First-principles data

| Compound | Symmetry | Case | Functional | Lattice thermal conductivity within one 100 nm grain (a) [W/(m K)] | Lattice thermal conductivity within one 100 nm grain (b) [W/(m K)] | Lattice thermal conductivity within one 100 nm grain (c) [W/(m K)] |
|---|---|---|---|---|---|---|
| Ca₃AlP₃ (calcium aluminum phosphide) | Pnma | calculated at 600 K | DFT (r2SCAN) | 1.1 | 2.4 | 1.2 |
| InSiTe₃ | C2/m | calculated at 600 K | r²SCAN+rVV10 | 1.2 | 1.1 | 0.38 |
| Ba₄In₂Se₂S₅ | P4/mbm | calculated at 600 K | r²SCAN+rVV10 | 0.65 | 0.65 | 0.63 |
| scheelite-type LaAsO₄ | - | calculated at 300 K | DFT (r2SCAN) | 4.9 | 4.9 | 3.6 |